Calculated properties

According to DFT-PBE, a Zn atom occupying a Sc lattice site in ScPO₄ (space group I4̄) (1 in 4) has a substitution energy of 7.5 eV.
At the PET-OMAD-S (machine-learned potential) level, a Sn atom occupying a Ga lattice site (next to 1 As and 3 Sb) in Ga₃AsSb₂ (space group P3m1) (1 in 12) shows a substitution energy of 0.6 eV.
At the DFT (LDA) level, a P atom occupying a Se lattice site (8-fold site) in Cu₃Se₂ (space group Cmm2) (1 in 12) (remark: doubtful: it includes the strain energy of another functional's geometry) shows a substitution energy of 0.3 eV.
According to MACE-MPA-0 (machine-learned potential), an In atom occupying a Mg lattice site in CaMgNi₄ (space group F4̄3m) (1 in 4) has a substitution energy of -0.1 eV.
According to DFT (LDA), Si substituting for Ge (site 2 of 2) in Ge2SbAsTe5 (space group P3m1) (1 in 8) (remark: doubtful) has a substitution energy of 0.5 eV.
At the DFT-PBE level, a Ru atom occupying a Co lattice site (next to 4 Co, 4 Mo and 4 Rh) in TiMoRh₃Co₃ (space group P4mm) (1 in 12) (remark: doubtful: it includes the strain energy of another functional's geometry) shows a substitution energy of 0.1 eV.
According to DFT-PBE, a N atom occupying an O lattice site in CaPd₃O₄ (space group Pm3̄n) (1 in 16) (remark: doubtful: it includes the strain energy of another functional's geometry) has a substitution energy of 2.6 eV.
According to PBE+D3(BJ), a Sb atom occupying a S lattice site in Ga₂CS (space group R3m) (1 in 7) has a substitution energy of 3.0 eV.
According to SevenNet-l3i5 (machine-learned potential), a C atom occupying a N lattice site (next to 1 Hf, 1 Nb and 4 Zr) in Hf₂Zr₃NbN₆ (space group P2/m) (1 in 12) has a substitution energy of 1.2 eV.
At the DFT-r2SCAN level, a Sb atom occupying a Te lattice site (next to 3 Hg and 1 Mg) in MgHgSeTe (space group R3m) (1 in 8) shows a substitution energy of 1.1 eV.
According to DFT-PBE, a Ni atom occupying a Pd lattice site in delta-Pd₂Al₃ (space group P3̄m1) (1 in 12) has a substitution energy of 0.5 eV.
According to PBE+D3(BJ), a Br atom occupying a S lattice site in MoSTe (space group P3̄m1) (1 in 8) has a substitution energy of 1.0 eV.
According to DFT-PBEsol, a Cl atom occupying a S lattice site in Zr₂N₂S (space group P6₃/mmc) (1 in 6) has a substitution energy of 0.4 eV.
At the DFT-PBEsol level, a B atom occupying an Al lattice site in AlGa₃N₄ (space group P4̄3m) (1 in 4) shows a substitution energy of 1.8 eV.
At the DFT-PBE level, a Zn atom occupying an Ag lattice site in CaAgP (space group P6̄2m) (1 in 9) (remark: doubtful: it includes the strain energy of another functional's geometry) shows a substitution energy of 0.7 eV.
At the DFT-r2SCAN level, a S atom occupying a Cl lattice site in rock-salt NaCl (1 in 16) shows a substitution energy of 3.8 eV.